Computed values

| crystal | symmetry | theory | mean on site force constant (Ca) [N/m] | mean on site force constant (Co) [N/m] | mean on site force constant (N) [N/m] |
|---|---|---|---|---|---|
| CaCoN3 | #12 | r2SCAN | 107 | 385 | 475 |